DFT results

[DFT-PBEsol] BaSi2 [P6/mmm, hexagonal]: calculated E_g = 0.00 eV [measured: BaSi2 (phase not stated): band gap = 1.3 eV (approximate value)]
[DD-r2SCANH] FrCrTe2 [R-3m]: net magnetic moment μ = 0.75 μ_B/atom
[HSE06+D3] CClN [I4mm, tetragonal], at 3 GPa: calculated smallest direct gap = 6.236 eV, direction-averaged hole mass m_h (harmonic mean) = 1.197 m_0
[DFT-r2SCAN] YZn3Al2 [Cmmm, orthorhombic], on the lattice of YCu3Al2: calculated E_g = 0.00 eV
[DFT-r2SCAN] MgCd2Te3 [Cc]: ΔE_f = -0.73 eV per atom
[r2SCAN+rVV10] C5FeS5 [C2/c, monoclinic], at 2 GPa (remark: without LO-TO splitting): ω_max(Γ) = 1431 1/cm
[EAM (force field)] Pt4Cu3Al [I4/mmm, tetragonal], +2% biaxial strain in the (001) plane (remark: doubtful: it relaxed to a cell whose proportions differ from the given one's by over 8%): volume per atom = 13.5 Å3/atom
[r2SCAN+D3(BJ)] C14H8AuSb6O2 [P-1, triclinic], at 3 GPa: calculated E_g = 0.00 eV
[HSE06+D3] C4H10N4O2 [P-1, triclinic], at 1 GPa (remark: doubtful: the cells may differ in a second way, such as a distortion that only some of them made, so their differences needn't come from the stated change): calculated E_g = 6.26 eV
[DFT-PBEsol] Mn2Ru2PdPt5Ni6 [Fmm2]: volume per atom = 12.9 Å3/atom
[DFT-HSE06] Be2Zn2STe3 [Pmm2, orthorhombic]: threshold energy for strong absorption (10 per micrometer) = 3.752 eV, spectral reflectance at 589 nm = 20.78 %, index of refraction n for 589 nm light = 2.675, optical extinction coefficient at a wavelength of 589 nm = 0.000, index of refraction n for 193 nm light = 2.561, optical extinction coefficient at a wavelength of 193 nm = 2.755
[SevenNet-l3i5 (machine-learned potential)] Gd3Pt2AuIn3 [P-62m, hexagonal]: incompressibility = 88 GPa
[HSE06+D3(BJ)] VTeS [P2/m, monoclinic], spins alternating (010) planes: calculated E_g = 0.00 eV
[GFN1-xTB (tight binding)] wurtzite InP [P63mc], +1.5% shear strain between [0001] and [1-100]: strain-induced change in total energy = 0.380 meV/atom, shear stress = 0.302 GPa
[DFT-PBEsol] SrHF [P4/nmm, tetragonal]: incompressibility = 53 GPa
[rigid-ion Morse (force field)] Ba2SrZr3O9 [Pmm2, orthorhombic] (remark: doubtful): lowest zone-center optical phonon frequency (negative if imaginary) = 69.75 1/cm
[HSEsol] C7H9NO2Se [P1, triclinic], -1.2% uniaxial strain along [001]: calculated smallest direct gap = 5.155 eV
[SevenNet-0 (machine-learned potential)] Al4ZrGeSe10 [Amm2, orthorhombic] (remark: without LO-TO splitting): ω_max(Γ) = 338 1/cm
[DFT-r2SCAN] UZr2O6 [C2/m, monoclinic]: calculated E_g = 0.99 eV
[DFT-PBEsol] Sn4Se5 [I4/m], +3% shear strain between [100] and [001]: N(E) within ~0.2 eV of E_F = 0.497 states/eV per atom, strain-induced change in total energy = 0.756 meV/atom, shear stress = 0.309 GPa
[PET-OMat-S (machine-learned potential)] Y6C2N [C2/m]: ΔE_f = -0.62 eV per atom
[DFT-r2SCAN] Ba4Sn [I4/m, tetragonal]: ΔE_f = -0.36 eV per atom
[DFT-HSE06] Cs2PtIClBr2 [Pm]: lattice parameter a = 7.884 angstrom, b = 4.983 angstrom, c lattice constant = 7.890 angstrom, density ρ = 4.217 g/cc, mean nearest-neighbor separation = 2.769 angstrom, conventional unit-cell parameter β = 95.76 °
[DFT-PBEsol] Sc3Ru2Zn4 [C2/m]: volume per atom = 16.3 Å3/atom